Within r2SCAN, an O atom (neighbours Ga at 1.85 Å (which has 4 O), Zn at 1.94 Å (4 O), In at 2.15 Å (4 O); 2.47 Å from the defect) at an O vacancy (charge +2; the missing O was bonded to 1 In, 1 Ga and 1 Zn; nearest metals In at 2.3 Å, Zn at 2.4 Å, Ga at 2.8 Å, In at 3.1 Å and Ga at 3.4 Å) in InGaZnO4 in a low-density amorphous state at 5.24 g/cm³ (remark: not checked against measurements; a learned potential made the glass; without the cell's charged background, about 0.2 eV higher per unit of positive charge; with the core hole its sign may differ) is found to have an initial-state O 1s core-level shift (CLS) from the mean O binding energy in the defect-free film of 0.93 eV and an initial-state ΔBE(O 1s) vs. the same atom without the defect of 1.24 eV.